First-principles data

Crystal	Symmetry	Functional	Cell volume per atom [Å^3/atom]
TlKGeSeS2	P-1	r2SCAN+rVV10	28
Rh5Ru4V4	I4/m	r²SCAN	13